Calculated properties

formula, space group, case, method, remark, conduction-band effective mass [m_0], expt.
smithsonite (ZnCO3), R-3c, -, PBE+D3(BJ), -, 0.69, -
zinc-blende InP, F-43m, -, WC, -, 0.04, electron mass = 0.08 m_e (300 K)
AlB2N2P, I-4m2, -1.2% uniaxial strain along [100], DFT (r2SCAN), -, 0.34, -
spinel HgAl2S4, -, -, DFT-LDA, -, 0.14, -
Ca3NSb, "Pm-3m, #221", uniaxial strain ∥ [001]: +0.8%, DFT-LDA, doubtful: the gap is so narrow that the bands may be inverted, 0.11, -
ScAlN2, "P4/mmm, #123", uniaxial strain ∥ [110]: +1.2%, WC, -, 0.22, -
AlN, -, -2% equibiaxial strain in (0001), DFT-LDA, -, 0.34, -
rock-salt CsBr, "Fm-3m, #225", -, DFT (PBE), -, 0.39, -
antifluorite Na2Te, -, -, PBE+D3(BJ), -, 0.21, -
Ag2PtCl6, "Fm-3m, #225", -, DFT (r2SCAN), -, 0.54, -
ScGaAl2N4, "P4mm, #99", -, PW91, doubtful, 0.24, -
zinc-blende ZnS, "F-43m, #216", under an applied pressure of 10 GPa, rSCAN, -, 0.21, "ZnS (zincblende, F-43m) at ambient pressure: electron mass = 0.3 m_e (298 K)"